First-principles data

compound	system	method	remark	lower-bound log₁₀ uptake-rate ratio, TiN(100)/SiO2, at 150 °C	lower-bound log₁₀ uptake-rate ratio, TiN(100)/SiO2, at 250 °C	lower-bound log₁₀ uptake-rate ratio, TiN(100)/SiO2, at 350 °C	upper limit of log10 of the uptake rate on TiN(100) over that on SiO2 at 150 °C	upper limit of log10 of the uptake rate on TiN(100) over that on SiO2 at 250 °C	upper limit of log10 of the uptake rate on TiN(100) over that on SiO2 at 350 °C
bare TiN(100) versus amorphous SiO2 with 4.1 OH per nm²	initial uptake of tricarbonyl(trimethylenemethane)ruthenium after the inhibitor 1-hexyne (100 Pa; a layer with a one-molecule gap in each cell wherever it stays), precursor at 10 Pa	transition-state theory on optB88-vdW//r²SCAN+rVV10 (no better than guessing on published processes)	r2SCAN+rVV10 missed its lab check on sticking probabilities; first steps on ideal surfaces, not a film's selectivity; one patch of a glass that a learned potential made; the limits are for a further step that takes 1 s or no time; the reference surface relaxed to a lower form; the slab has a lower form; this approach missed its lab check on selectivity; uptake on TiN(100) is rough	-10.9	-11.3	-11.4	2.0	4.0	5.7